Computed values

Q: What does r²SCAN give for AlMoNbHf (F-43m)?
A: The volume is 17.6 Å3/atom.

Q: What does r²SCAN give for AlRhSc₄ (F-43m)?
A: The Sc-3d N(EF) per eV per Sc atom is 0.86, the Rh-4d N(EF) per eV per Rh atom is 0.16 and the Al-3p N(EF) per eV per Al atom is 0.21.

Q: What does r²SCAN give for CuDy₃GeS₇ (P6₃)?
A: The enthalpy of formation is -1.68 eV atom⁻¹.

Task: estimate the r²SCAN result for Rh₂LaB₂ (Fddd).
Answer: C44 42.0 GPa, C55 82.6 GPa and C66 38.8 GPa

Q: What does r²SCAN give for MoSc₃N₄ (P2/c)?
A: The spacing between the uppermost valence band and the next one of like spin is 0.13 eV.

Q: What does r²SCAN give for Ga₃Zr₂Sc₄N₃ (C2/c)?
A: The volume is 15.9 Å3/atom.

Task: estimate the r²SCAN result for Cu₂Se (P4₃2₁2).
Answer: per-atom electron population of the occupied Cu(3d) states 9.8, band center ε_3d − E_VBM of occupied Cu states -2.50 eV, per-atom electron population of the occupied Se(4p) states 4.9 and band center ε_4p − E_VBM of occupied Se states -4.20 eV

Task: estimate the r²SCAN result for TaBa₅N₅ (Pbcm).
Answer: enthalpy of formation -1.02 eV atom⁻¹

Q: What does r²SCAN give for GaHfRh₂ (I4/mmm) (remark: metallic, and in good metals electrons carry most of the heat)?
A: The electronic thermal conductivity κe at 300 K estimated using the Wiedemann-Franz law is 47 W m-1 K-1, the Pugh's ratio B/G is 2.45, the longitudinal speed of sound is 5.08 km s⁻¹, the transverse elastic wave velocity vt is 2.61 km s⁻¹, the Debye-averaged speed of sound is 2.93 km s⁻¹, the Debye temperature is 351 K and the amorphous limit of the lattice thermal conductivity is 0.93 W m-1 K-1.

Q: What does r2SCAN+U give for Am₃Mn₂Sb₃O₁₄ (R-3m)?
A: The electron DOS mass mde is 5.6 m_e, the 300 K effective density of conduction-band states NC is 3.3e+20 cm^-3, the ΔE to next CB (same spin) is 0.00 eV, the energy distance to the bottom of the conduction band of opposite spin is 0.33 eV, the effective mass (holes) is 4.3 m_e and the hole DOS effective mass is 5.3 m_e.

Task: estimate the r²SCAN result for Au₄Pd₄Ta (I4/mmm).
Answer: enthalpy of formation -0.26 eV atom⁻¹

Q: What does r²SCAN give for NdI₃O₉ (P2₁/c)?
A: The me* at 11° from the (100) plane normal is 2.3 m_e, the electron effective mass me* along the b direction is 2.7 m_e and the electron effective mass me* at 11° from c is 3.9 m_e.

Q: What does r²SCAN give for Sn₇Mn₈La₂₁C₁₂ (Fm-3m)?
A: The imaginary part of the interband dielectric function at 0.5 eV is 38, the imaginary part of the interband dielectric function at 0.75 eV is 25, the imaginary part of the interband dielectric function at 1 eV is 18, the imaginary part of the interband dielectric function at 1.25 eV is 15, the imaginary part of the interband dielectric function at 1.5 eV is 17 and the imaginary part of the interband dielectric function at 2 eV is 15.

Q: What does r2SCAN+rVV10 give for BiSbS3 (C2/m)?
A: The hole DOS effective mass is 0.98 m_e, the valence band effective density of states Nv at 300 K is 2.4e+19 cm^-3 and the splitting of the top two valence bands is 0.44 eV.

Q: What does r2SCAN shifted to the HSE06 gap give for SrCuMgF6 (P-31c)?
A: The threshold energy for direct absorption of 1 per micrometer is 4.48 eV, the calculated offset of the absorption onset above the band gap is 0.05 eV, the threshold energy for direct absorption of 10 per micrometer is 7.54 eV, the direct absorption coefficient at 589 nm is 0.00 per μm and the ideal solar cell efficiency η (thickness L = 0.5 μm, direct absorption) is 0.0 %.

Q: What does r2SCAN with spin–orbit coupling give for PBr₅ (Pbcm)?
A: The valence-band spin-splitting energy is 0.00 meV, the k-linear spin-splitting coefficient of the valence band is 0.00 eV Å, the conduction band spin-splitting energy is 0.00 meV and the spin-splitting coefficient αCB is 0.00 eV Å.

Q: What does HSE06 give for YLi₂Rb₃F₉ (P-3m1)?
A: The calculated VBM–CBM gap is 0.00 eV.

Task: estimate the r²SCAN result for KGeVS₃ (P2₁/m).
Answer: enthalpy of formation -1.03 eV atom⁻¹

Task: estimate the HSE06 result for Mn3GeO4 (Pmn21).
Answer: calculated smallest valence-to-conduction band separation at the same k-point 2.67 eV

Q: What does r2SCAN shifted to the HSE06 gap give for Ag9GaS6 (P1)?
A: The refractive index at 589 nm in a direction 19° from the b axis is 2.99, the RI at 589 nm (vibration direction 48° from a) is 3.03 and the 589 nm index of refraction with vibration direction nearly normal to (001) is 3.12.

Task: estimate the r²SCAN result for CuScOTe (P4/nmm).
Answer: splitting of the top two valence bands 0.22 eV

Q: What does r²SCAN give for Ni₂VP₃ (Pmc2₁)?
A: The minimum nickel–phosphorus bond distance d_min is 2.20 Å and the minimum vanadium–phosphorus bond distance d_min is 2.40 Å.

Q: What does r²SCAN give for GaZn₈Cu₆ (R-3)?
A: The imaginary part of the interband dielectric function at 3 eV is 13 and the imaginary part of the interband dielectric function at 5 eV is 5.3.

Task: estimate the r²SCAN result for Pd₅CaAs₂ (Immm).
Answer: σ_abs/V for a small spherical nanoparticle in water at λ = 400–700 nm 22 μm²/μm³ and σ_abs/V for a small spherical nanoparticle in water at λ = 700–1350 nm 7.3 μm²/μm³